Calculated properties

Compound, Space group, System, Functional, Remark, Result
β-Ga₂O₃, -, "substitutional F on the O site, in its lowest form at each charge", r2SCAN, not checked against measurements, "Ω_rel for q = +1 with EF at the valence-band maximum 1.1 Å³; relaxation volume in charge state +1 with the Fermi level at the conduction band minimum 8.4 Å³; dE_f/dε_∥ ((001) biaxial strain, tension positive, charge state +1, EF = E_VBM) -10 meV/%; strain derivative of the defect formation energy under uniaxial tension along [100], charge state +1, Fermi level at the VBM 18 meV/%"
alpha-Ti, #194, substitutional Au dopant, RPBE, the same calculation in PBEsol missed its lab check, V_rel -1.3 Å³; slope of the defect formation energy versus biaxial strain in the (001) plane (tensile positive) 32 meV/%; formation energy change per unit tensile strain under [100] uniaxial stress 10 meV/%
monoclinic ZrO₂, -, "vacancy-vacancy pair (V_Zr–V_O), in its lowest form at each charge", r2SCAN, not checked against measurements, Ω_rel for q = -3 with EF at the valence-band maximum 8.8 Å³; relaxation volume in charge state -3 with the Fermi level at the conduction band minimum 8.4 Å³
wurtzite AlN, -, "C-B pair (C_N–B_Al), in its lowest form at each charge", HSE06, not checked against measurements, "relaxation volume in charge state 0 -6.5 Å³; biaxial strain coefficient of the formation energy, (001) plane, tensile strain positive, charge state q = 0 83 meV/%; strain derivative of the defect formation energy for uniaxial stress along [100] (tensile strain positive), charge state 0, minimum over defect orientations 24 meV/%; maximum ∂E_form/∂ε over orientations, uniaxial tension along [100] with lateral relaxation, charge state 0 35 meV/%"